Calculated properties

At the r2SCAN level, a self-trapped hole (STH) in tetragonal barium yttrium tantalate shows a polaron stabilization energy of 0.49 eV, a level energy relative to the VBM (E − E_VBM) of 1.63 eV, a lattice distortion energy of 1.14 eV and a hopping activation energy E_a of 0.22 eV.
At the PBE0 level, the F-vacancy pair (F_O–Va_Hf) in zircon-type hafnium(IV) silicate (remark: F_O–v_Hf(-5) has rearranged away from the named sites; the host may rearrange around F_O–v_Hf(-5); F_O–v_Hf(-5) may not be converged) shows a (3-/5-) level relative to the valence band maximum of 7.35 eV.
According to HSE06, the (010) Y2O4 surface in C2/m, #12 (YO2-terminated, with YO2 beneath, from the bulk band edges) has an EA of -0.14 eV.
At the r2SCAN+rVV10 with HSE06 band edges level, a H interstitial (H_i) in Y2SrS4 in Cmcm, #63 (under the most favorable growth conditions for the defect) (remark: further charges may be stable) shows a ΔE_f(q = +1) with the Fermi energy at the VBM of -0.58 eV and a ΔE_f(q = -1) with the Fermi energy at the VBM of 3.77 eV.
According to r2SCAN+rVV10, BiInS2 in R3m has a vacuum level shift ΔE_vac across the layer of 0.92 eV, an overall nucleus-to-nucleus thickness of the 2D sheet of 5.04 Å, a single-layer strain on separation from the parent crystal of -1.1 %, an interlayer distance in the bulk crystal of 7.71 Å and a closest interlayer contact distance of 3.50 Å.
At the r2SCAN level, a neutral Pd vacancy in CaPd5P2 in Immm (site 8l at 0 0.2 0.35, Pd-rich) shows a defect formation energy (no ionic relaxation) of 1.36 eV and a change in total magnetic moment of 0.0 μB.
At the r2SCAN level, the (101) dimagnesium silicide surface in Pnma, #62 (MgSi-terminated, with Mg beneath) shows an out-of-plane displacement of outer magnesium atoms (positive away from the slab centre) of -0.06 Å and an out-of-plane displacement of outer silicon atoms (positive away from the slab centre) of 0.00 Å.
According to r2SCAN+rVV10 with HSE06 band edges, a H interstitial (H_i) in InAgSeS in Cc, #9 (under the most favorable growth conditions for the defect) has a ΔE_f(q = +1) with the Fermi energy at the VBM of 0.52 eV, a ΔE_f(q = 0) with the Fermi energy at the VBM of 1.72 eV and a ΔE_f(q = -1) with the Fermi energy at the VBM of 3.16 eV.
At the r2SCAN with HSE06 band edges level, Ni substituting for Zn (Ni_Zn) in GaZn3AgS5 in P1, #1 (1a (0.01, 0.79, 0.41)) (remark: further charges may be stable) shows an unpaired-electron count n_unp at a net charge of +1 of 3, an unpaired-electron count n_unp at a net charge of 0 of 2 and an unpaired-electron count n_unp at a net charge of -1 of 1.
According to r2SCAN, the (10-1) PtFeCa2O6 surface in P2_1/c, #14 (terminated by 2 O, with O beneath) has an azimuthally averaged tensile surface stress of 0.6 N/m.
According to r2SCAN+rVV10, an excess electron self-trapped as a small polaron in AlGaBaTe4 in P4/nbm, #125 (remark: no self-trapped carrier was found) has a polaron stabilization energy of 0.00 eV.
At the r2SCAN+rVV10 with HSE06 band edges level, a Te-on-Zn antisite defect (Te_Zn) in ordered ZnTe0.75Se0.25 in P-43m, #215 shows a (2+/+) level relative to the valence band maximum of 0.28 eV, a (2+/+) level's depth below the conduction band minimum of 1.80 eV, a (+/0) level relative to the valence band maximum of 0.47 eV, a (+/0) level's depth below the conduction band minimum of 1.62 eV, a (0/-) level relative to the valence band maximum of 1.32 eV and a (0/-) level's depth below the conduction band minimum of 0.76 eV.
According to r2SCAN, the (10-10) barium closo-dodecaborate surface in P31c, #159 (terminated by H (out of BH2), with a half-occupied layer of H, BH (out of BH2) and BH beneath) has a γ_surf of 0.16 J m⁻².
According to r2SCAN+rVV10 with HSE06 band edges, O substituting for S (O_S) in platinum disulphide in R-3m, #166 (under the most favorable growth conditions for the defect) has an energy of defect formation with the Fermi level at the gap centre of 1.36 eV.
At the HSE06 level, the P-vacancy pair (P_Si–Va_Si) in zircon (ZrSiO4) (remark: the host may rearrange around P_Si–v_Si(+2); P_Si–v_Si can rearrange into a lower defect; a lower state of P_Si–v_Si(+2) may be missing; v_Si(0) can rearrange into a lower defect; the host may rearrange around v_Si(0); v_Si can rearrange into a lower defect) shows an E_b (> 0 is attractive) for (P_Si-Va_Si)^2+ from P_Si^+ + Va_Si^0 + h⁺ of 1.06 eV.
According to r2SCAN with HSE06 band edges, Cr substituting for Y (Cr_Y) in NaYPO4F in C2/m, #12 (under the most favorable growth conditions for the defect) (remark: further charges may be stable) has a ΔE_f(q = +3) with the Fermi energy at the VBM of 1.96 eV, a ΔE_f(q = +2) with the Fermi energy at the VBM of 1.51 eV, a ΔE_f(q = +1) with the Fermi energy at the VBM of 1.10 eV, a ΔE_f(q = 0) with the Fermi energy at the VBM of 2.25 eV, a ΔE_f(q = -1) with the Fermi energy at the VBM of 6.22 eV and a ΔE_f(q = -2) with the Fermi energy at the VBM of 12.99 eV.
At the r2SCAN level, the (100) PtCaSi surface in P2_13, #198 (Pt-terminated, with Ca beneath) shows an out-of-plane displacement of outer platinum atoms (positive away from the slab centre) of -0.97 Å.
At the r2SCAN level, the (010) Nb8SrO14 surface in Pbam, #55 (terminated by a half-occupied layer of O, with O beneath) shows a γ_surf of 1.89 J m⁻².
According to r2SCAN, the (001) ScCuSrTe2S surface in Cmcm, #63 (terminated by a half-occupied layer of SrCuS, with Te beneath) has a position of filled surface states above the valence band edge of 0.13 eV and an azimuthally averaged tensile surface stress of 0.2 N/m.
At the HSE06 level, the (001) GdLa15O24 surface in C2, #5 (La4O6-terminated, with LaO3 beneath, from the bulk band edges) shows an EA of 0.09 eV.
At the r2SCAN with HSE06 band edges level, interstitial Sc (Sc_i) in pyrochlore scandium pyrosilicate (remark: further charges may be stable) shows a (3+/2+) level relative to the valence band maximum of 3.78 eV, a (3+/2+) level's depth below the conduction band minimum of 1.89 eV, a (2+/+) level relative to the valence band maximum of 4.01 eV and a (2+/+) level's depth below the conduction band minimum of 1.67 eV.
At the r2SCAN with HSE06 band edges level, Co substituting for Y (Co_Y) in Sr6YAlB6O18 in R-3, #148 (remark: further charges may be stable) shows a zero-phonon line energy E_ZPL for capture of an electron by the defect with charge 0 of 4.36 eV, a relaxation energy for electron capture in charge state 0 of 1.15 eV, an average vibrational quantum for electron capture by a centre of charge 0 of 84 meV, a S (Huang–Rhys, lower bound) for e⁻ capture at q = 0 of 13.8, a classical barrier for nonradiative electron capture in the 0 charge state of 2.23 eV and an emission peak energy for radiative electron capture in charge state 0 of 3.20 eV.
According to HSE06, a vacancy of Hf next to interstitial H in monoclinic HfO2 in P21/c (remark: the host may rearrange around v_Hf–H_i(0); the host may rearrange around v_Hf(-1)) has an E_b (> 0 is attractive) for (Va_Hf-H_i)^0 from Va_Hf^- + H_i^+ of 1.70 eV.
At the r2SCAN level, the (100) NaKGeO3 surface in Pna2_1, #33 (terminated by Na (out of KNaGeO), with O, KGeO (out of KNaGeO), O, O and KNaGeO beneath) shows an out-of-plane displacement of outer sodium atoms (positive away from the slab centre) of 0.12 Å.
According to HSE06, the Ge-vacancy pair (Ge_Zr–Va_O) in baddeleyite (zirconium(IV) oxide) (remark: shallow levels aren't counted) has a max. stable charge state of 2 e and a q_min (most negative stable charge) of -2 e.
According to HSE06, La on Hg's site in β-HgS in F-43m has a (+/0) level relative to the valence band maximum of 0.39 eV and a (+/0) level's depth below the conduction band minimum of 0.00 eV.
At the r2SCAN with HSE06 band edges level, F substituting for Se (F_Se) in MgCu2SiSe3S in Cm, #8 (4b (0.12 0.23 0.74), allowed μ_i giving the lowest defect E_form) shows a ΔE_f(q = +1) with the Fermi energy at the VBM of 1.09 eV, a ΔE_f(q = 0) with the Fermi energy at the VBM of 2.85 eV and a ΔE_f(q = -1) with the Fermi energy at the VBM of 3.94 eV.
At the r2SCAN level, the (001) PdZrSb surface in Pnma, #62 (Pd-terminated, with Sb beneath) shows an azimuthally averaged tensile surface stress of 1.7 N/m.
At the HSE06 level, the (010) Al2MgCa2Si3O12 surface in P-1, #2 (terminated by 2 O, with MgAlO2 beneath, from the bulk band edges) shows an EA of 1.56 eV.
At the HSE06 level, a substitutionally disordered alloy of Ni1.75Mg0.25GeO4 in Fd-3m, #227 shows a theoretical E_gap of 3.98 eV.
According to DD-RSH-CAM, a vacant O site (Va_O) in WBa2O5 in Pnma, #62 (4a (0, 0, 0)) (remark: further charges may be stable) has an E_ZPL (hole capture, initial charge +1) of 4.57 eV, a Franck-Condon shift d_FC for capture of a hole by a center of charge +1 of 1.41 eV, a mean phonon energy ħω for hole capture at q = +1 of 67 meV, a lower bound to the Huang-Rhys S factor for hole capture at a centre in charge state +1 of 21.0, a classical barrier height E_b for nonradiative h⁺ capture at q = +1 of 1.77 eV and a PL peak position for radiative hole capture by the +1 charge state of 3.16 eV.
At the r2SCAN+U level, the (01-15) 3R-silver iron oxide surface (terminated by a half-occupied layer of Ag, with O beneath) shows a sphere-integrated magnetic moment of the topmost iron atoms of 3.90 μB.